Computed values

When interstitial N near the interface of amorphous Al2O3 on amorphous InGaZn4O7 (1.7 Å into the amorphous InGaZn4O7 from interface 1, bonded to 1 Al + 2 O at charge +3, bonded to 1 O + 3 Zn at charge -1) is calculated with r²SCAN (remark: one site in one model; one charge is only metastable; the glass itself may hold the carrier; not converged with the cell's size; its depth differs with its charge; the same calculation in HSE06 missed its lab check), the transition level above valence band of amorphous InGaZn4O7 (+2/+1) is 1.78 eV and the transition level above valence band of amorphous InGaZn4O7 (+2/0) is 1.51 eV. When interstitial O near the interface of amorphous HfO2 on amorphous InGaZn4O7 (1.0 Å into the amorphous InGaZn4O7 from interface 2, bonded to 2 O at charge +2, bonded to 2 Hf + 1 Zn at charge -2) is calculated with TASK (remark: one site in one model; a metastable level in HSE06; the glass itself may hold the carrier; includes a wider rearrangement of the stack; not converged with the cell's size; its depth differs with its charge; the same calculation in HSE06 missed its lab check), the transition level above valence band of amorphous InGaZn4O7 (-1/-2) is 0.81 eV.